First-principles data

L10 CoPt, Si substituting for Pt, 1 in 16 by GGA-PBEsol -> substitution energy E_sub -0.77 eV
Pd2B in Pnnm, (110) surface, 3.5 Å film by r²SCAN (remark: doubtful) -> E_vac − EF 4.50 eV